Calculated properties

Formula; Symmetry; Case; Functional; Remark; Result
Pb2ZrTiO6; R3m; substitutional Pt impurity at the Zr site; G0W0@r²SCAN + r²SCAN relaxation energies; "spin-orbit coupling matters here, and is left out; less sure for a partly filled d or f shell; may be too deep; the host's gap is unsure; not converged with the cell's size; not checked against measurements"; trap level E_t − E_v (0/4-) 2.41 eV
gallium zinc oxide (amorphous, 5 Ga per 1 Zn); -; "Ga atom (bonded to 4 O; 3.40 Å from the defect) at an O vacancy with one H 2.9 Å away (charge -1; as H on metal; the missing O was bonded to 3 Ga; the metals nearest to the vacant site are Ga at 1.6 Å, Ga at 1.6 Å, Ga at 2.1 Å, Ga at 3.4 Å and Ga at 3.4 Å)"; HSE06 on r²SCAN geometries; "such values missed their lab check; a learned potential made the glass; metals trap two of the electrons"; nuclear quadrupole coupling constant C_Q of ⁷¹Ga 16.3 MHz
gaseous acnac; -; name: the neutral radical of the 4-methylamino-3-penten-2-onato ligand; binary-encounter-Bethe (BEB) theory on G0W0 levels//ωB97X-D3(BJ); not checked against measurements; peak position of the electron-impact ionization cross section 78 eV
OH-terminated amorphous SiO2 (4.1 OH nm⁻²); -; "O atom (in ClOV; bonded to V; accepting an H bond from O) of the adsorbed product of the step O-H* + O-VOCl2* → (O)2VOCl* + HCl (earlier: VOCl3 binds at O-H and loses Cl as HCl), surface coverage 0.69 nm⁻²"; r²SCAN on r²SCAN+rVV10 geometries; "one small patch, and a learned potential made the glass; the surface is metastable, as it has a lower form; the product may have lower forms"; "Bader atomic charge q(O) in the electronic ground state -0.74 e; q_Bader(O) with the core hole (hole charge included) -0.48 e; Bader electrons gained by the adsorbate upon core-hole creation (overestimates the charge transfer) 0.42"
single Ti adatom on free-standing pristine monolayer 1H-WSe2 under 4% biaxial tensile strain; -; -; RPBE on r²SCAN+rVV10 geometries; "the same calculation in r2SCAN+rVV10 missed its lab check; may not be converged"; relative energy of the permeation transition state (reference: isolated atom) -1.26 eV
Ni2Si; Pnma; substitutional Zr impurity at the Ni site, most stable of the symmetry-inequivalent sites, chemical-potential limits from the pure elements or the onset of spontaneous vacancies, other compounds neglected; optB86b-vdW on r²SCAN geometries; not checked against measurements; "defect formation energy of dissolved Zr, Ni-rich chemical potentials, bulk Zr reference 0.82 eV; defect formation energy of dissolved Zr, Si-rich chemical potentials, bulk Zr reference 0.01 eV"
m-ZrO2; -; substitutional Si impurity at the Zr site complexed with a Zr-site vacancy, defect charge -4, C1 point symmetry; RPBE at r²SCAN's lattice; -; interatomic distance d_Si–O from the defect Si, averaged over 2 adjacent O atoms 1.594 Å
supported cluster of 5 tin atoms on bare β-Si3N4(0001); -; unreacted on the surface; r²SCAN+rVV10; "this method missed its lab check; the surface is metastable, as it has a lower form"; energy of the heaped or upright form relative to the flat-lying form 1.36 eV
indium zinc oxide (amorphous, 1 In per 3 Zn); -; O atom (neighbours Zn at 2.02 Å (which has 4 O), Zn at 2.03 Å (4 O), In at 2.20 Å (5 O), In at 2.24 Å (6 O)), non-defective cell, melt-quench realization 6; r²SCAN ΔSCF; "not checked against measurements; a learned potential made the glass"; O 1s core-level binding energy shift relative to the O average in the defect-free film -0.14 eV
gaseous SiHFBr2; -; name: dibromofluorosilane; binary-encounter-Bethe (BEB) theory on G0W0 levels//ωB97X-D3(BJ); not checked against measurements; "ionization rate constant K_iz for Maxwellian electrons at T_e = 2 eV 2.4e-16 m³/s; ionization rate constant K_iz for Maxwellian electrons at T_e = 3 eV 2.3e-15 m³/s; ionization rate constant K_iz for Maxwellian electrons at T_e = 5 eV 1.6e-14 m³/s; ionization rate constant K_iz for Maxwellian electrons at T_e = 10 eV 8.5e-14 m³/s"
anatase TiO2; I41/amd; Fe on Ti's site, net spin 4 μB at charge 0 and 5 μB at charge -1; DD-r²SCAN + one-dimensional multiphonon theory with HSE06 coupling; "other routes probably dominate; depends on where the coupling is taken; such values missed their lab check badly, and real capture can be far faster"; direct non-radiative multiphonon capture cross-section for electrons at 300 K, defect initially in charge state 0 2.1e-21 cm²
HfZrO4; Pc; substitutional La impurity at the Hf site complexed with an interstitial H atom, polar orthorhombic phase, Hf and Zr in alternate (001) planes, charge +1, spin 1/2, about C1 symmetry, nucleus: Zr with 7 O at 2.02 to 2.30 Å, 4.01 Å from the atom with the most spin; DD-PBE0 on HSE06 geometries; "a lower, rearranged state exists; the isotropic part lacks core polarization"; Zr-91 spin-dipolar hyperfine constant A_dip (A∥ = A_iso + 2A_dip) -5.64 MHz
WO2(C2H5)Cl* fragmentation step giving WO2Cl* + C2H5* on an W(110) slab; -; -; optB88-vdW//rev-vdW-DF2; the same calculation in rev-vdW-DF2 missed its lab check; E_TS − E_IS, with the adsorbed reactant as initial state 0.69 eV
substitutional Au_Si near the interface of SiO2 with an Si(001) substrate; -; d_int = 3.6 Å (in Si, from interface #1); hybrid DFT (HSE06); "one site in one model; shallow levels aren't counted"; "most stable defect charge state with the Fermi energy at the top of the silicon valence band 1 e; stable charge q with the Fermi energy at the bottom of the Si conduction band -1 e"
fluorinated r-GeO2(110) with 5.6 terminal F and 5.6 μ-F per nm²; -; etch step *GeF2 + *O + HF(g) + HF(g) → *GeF2-F + *O-H + HF(g) (HF splitting its H-F bond over GeF2 and O, with a second HF as the proton's relay), site Ge initially bonded to O at 1.84, 1.84, 1.86, 1.86 Å and F at 1.92, 1.92 Å, 1.07 nm² cell; RPBE//r²SCAN+rVV10; "not checked against measurements; other bonds change too; sensitive to the slab's thickness; the product isn't quite the equation's"; "ΔE_rxn with reactants and products at infinite separation 2.12 eV; energy of the adsorbed products relative to the separated reactants 2.16 eV; energy required to desorb the volatile reaction product -0.05 eV"
gaseous Mo(CH2CHCH2)3(SiH3); -; -; ωB97X-D3(BJ); -; electric dipole magnitude 2.36 D